DFT results

Formula; Space group; System; Theory; Net magnetic moment [μB per atom]
PbVCSn; P3m1; -; DFT (PBEsol); 0.5
Fe₄LiNa₃O₈; P1; -; r2SCAN meta-GGA; 0.0
CoMn₂V₃C; Fd-3m; -; DFT (PBE); 0.5
FeCl3; Pm-3m; at 4 GPa; DFT (PBE); 0.0
KMnTa2O7; Pmc21; -; r2SCAN meta-GGA; 0.4
Al₂In₂Eu; Imm2; -; LAK; 1.4
rhombohedral NiF₃; R-3c; -; r2SCAN meta-GGA; 0.2
Co₇Mn; P4/mmm; -; DFT-LDA; 1.8